Simulation summary

* Mg2Cd3S4Te [I-4m2], Cu substituting for Mg, 25% Cu: DD-r2SCANH (remark: doubtful: the k-mesh, or the interpolation on it, may be too coarse) calculated widest gap in the density of states around EF 1.299 eV, calculated E_gap (HOMO-LUMO) 0.509 eV
* Cu1 F5 Hg1 [C2/m], Zn(Cu), 1 out of 4: HSE06 (remark: doubtful: the run may have ended in a false, metastable or unconverged electronic or spin state) calculated widest gap in the density of states around EF 1.774 eV, calculated E_gap (HOMO-LUMO) 0.000 eV, net spin magnetisation per cell 1 μ_B, largest atomic spin magnetic moment 1.169 μ_B
* As1 Cd1 Ge1 P1 [Cc], Se(P), 1 out of 8: r2SCAN calculated widest gap in the density of states around EF 0.454 eV, calculated E_gap (HOMO-LUMO) 0.000 eV
* Bi2 Ge2 Te5 [P1], neutral Vac(Te) (site 6 of 10), 36 atoms/cell: HSE06 calculated widest gap in the density of states around EF 0.496 eV, calculated E_gap (HOMO-LUMO) 0.496 eV
* PdSe6Br2 [P-1], S substituting for Br, 1 in 6: DD-r2SCANH (remark: doubtful) calculated widest gap in the density of states around EF 0.871 eV
* SnGe2Te3 [P3m1], neutral O interstitial, 24-atom cell: r2SCAN+rVV10 calculated widest gap in the density of states around EF 0.242 eV, calculated E_gap (HOMO-LUMO) 0.073 eV
* Mg1 Pb3 S4 [R-3m]: WC calculated widest gap in the density of states around EF 0.275 eV, calculated E_gap (HOMO-LUMO) 0.275 eV
* As6 Ba1 Sr8 [R-3], Sb(As), dopant: Sb, 8.33%: SCAN+rVV10 calculated widest gap in the density of states around EF 0.804 eV, calculated E_gap (HOMO-LUMO) 0.804 eV